DFT results

compound & symmetry & system & functional & result \\
\hline
monoclinic Ta$_6$O & C2/m, monoclinic & - & DFT (r2SCAN) & shortest O nearest-neighbour distance 2.056 angstrom; maximum first-shell O–neighbour separation r$_{max}$ 2.260 angstrom \\
tetragonal Y$_3$Ag$_2$In & P4/mmm, tetragonal & - & DFT (LDA) & mean density of states in a window of roughly ±0.2 eV centred on E$_F$ 0.818 states/eV per atom \\
monoclinic In$_2$AlGa$_2$P$_4$As & Cm, monoclinic & - & PET-OMat-S+D3(BJ) (machine-learned potential) & volume per atom 23 Å3/atom \\
rhombohedral BaCa$_3$Ge$_8$ & R32, rhombohedral & under uniaxial strain of -3% in the [0001] direction & DFT (r2SCAN) & volume per atom 24 Å3/atom \\
hexagonal Zr$_4$C$_2$AsSe & P-6m2, hexagonal & - & PET-MAD-S 1.6 (machine-learned potential) & B$_0$ 147 GPa \\
cubic MgZrRu$_4$ & F-43m, cubic & +3% (001) biaxial strain & DFT (r2SCAN) & volume per atom 16 Å3/atom \\
tetragonal Zr$_2$N & P4$_2$/mnm, tetragonal & lattice fixed to that of Ti$_2$N & WC & mean density of states in a window of roughly ±0.2 eV centred on E$_F$ 0.513 states/eV per atom \\
AgHg2AlO4 & I-42m & - & DFT (PBEsol) & mean density of states in a window of roughly ±0.2 eV centred on E$_F$ 0.298 states/eV per atom \\